Simulation summary

At the CHGNet 0.3.0+D3(BJ) (machine-learned potential) level, ordered GaP$_{0.5}$As$_{0.5}$ in Cm (+3% axial strain along [100] at fixed cross-section) shows a strain-induced change in total energy of 5.439 meV atom⁻¹ and a uniaxial stress σ (positive in tension) of 2.609 GPa.

According to PBE, MnFe$_{2}$Ge in R$\bar{3}$m ((0001) biaxial strain, ε = +1.5%) (remark: doubtful) has a lattice parameter along the a axis of 4.087 Å, a lattice parameter c of 9.806 Å, a ρ$_{calc}$ of 8.401 g cm⁻³, an average nearest-neighbor distance of 2.437 Å, a shortest Fe–neighbor distance in the first coordination shell of 2.422 Å and a maximum distance from Fe to its first-shell neighbors of 2.904 Å.